Simulation summary

alpha-Al₂O₃ [R3̄c], Hf_{Al} defect, total spin moment of 0 μB in the +1 charge state and 1 μB in the 0 charge state
functional: HSE
offset ΔQ of the potential energy curve minima for charge states +1 and 0: 1.17 amu^½ Å
maximum displacement of any atom between the q = +1 and q = 0 geometries: 0.08 Å

alpha-quartz SiO2 [P3221], Ir on Si's site, net spin 2 μB at charge +1 and 3 μB at charge 0, in a metastable form at charge +1
functional: HISS
offset ΔQ of the potential energy curve minima for charge states +1 and 0: 4.18 amu^½ Å
maximum displacement of any atom between the q = +1 and q = 0 geometries: 0.33 Å